Q: What does DFT-HSE06 give for tetragonal CoIn2Ni5 (I4/mmm, no. 139) (remark: doubtful: it relaxed to a cell whose proportions differ from the given one's by over 8%)?
A: The magnetization M is 0.54 Bohr magnetons per atom.

Q: What does DFT (LDA) give for Ba2OsCoO6 (Fm-3m) (remark: not the ground state)?
A: The magnetization M is 0.39 Bohr magnetons per atom.

Q: What does DFT-HSE06 give for orthorhombic Fe3Ni6PdPt2 (Pmm2, no. 25)?
A: The magnetization M is 1.37 Bohr magnetons per atom.

Q: What does DFT-HSE06 give for IrTl2AsO8 (Cmmm)?
A: The magnetization M is 0.17 Bohr magnetons per atom.

Task: estimate the DFT-r2SCAN result for tetragonal Hf6MnPd4Ti (I4mm, no. 107) (+1.5% shear strain between [110] and [001]) (remark: not the ground state; doubtful).
Answer: magnetization M 0.18 Bohr magnetons per atom

Task: estimate the r2SCAN+rVV10 result for tetragonal Cu3GeO4 (I-42m, no. 121).
Answer: magnetization M 0.13 Bohr magnetons per atom

Q: What does MS-PBEl give for tetragonal LaMnSi2Ti (I-4m2, no. 119) (remark: doubtful)?
A: The magnetization M is 0.34 Bohr magnetons per atom.

Q: What does SCAN+rVV10 give for hexagonal Co7V (P-6m2, no. 187) (remark: doubtful)?
A: The magnetization M is 1.09 Bohr magnetons per atom.

Q: What does SCAN+rVV10 give for tetragonal FeNi3Rh3 (I4mm, no. 107)?
A: The magnetization M is 0.89 Bohr magnetons per atom.

Task: estimate the HSEsol result for tetragonal Co2Ru3 (I4/mmm, no. 139) (-1.2% uniaxial strain along [001]) (remark: doubtful).
Answer: magnetization M 1.17 Bohr magnetons per atom

Q: What does PBEsol+SOC give for Mn2GeAl (P4/mmm)?
A: The magnetization M is 0.64 Bohr magnetons per atom.

Q: What does BEEF-vdW give for tetragonal GeLaMn (P4/nmm, no. 129)?
A: The magnetization M is 0.63 Bohr magnetons per atom.

Task: estimate the PBEsol+SOC result for CoCd (P6/mmm) (spins up-up-down) (remark: doubtful).
Answer: magnetization M 0.15 Bohr magnetons per atom

Task: estimate the rVV10 result for tetragonal Al4Co3 (I4/mmm, no. 139).
Answer: magnetization M 0.38 Bohr magnetons per atom

Q: What does DFT-PBEsol give for Mn2CoSi3 (Cmmm) (+4.5% uniaxial strain along [100], other dimensions held)?
A: The magnetization M is 0.00 Bohr magnetons per atom.

Task: estimate the DFT-r2SCAN result for Co5Pt2Ni (R3m).
Answer: magnetization M 1.33 Bohr magnetons per atom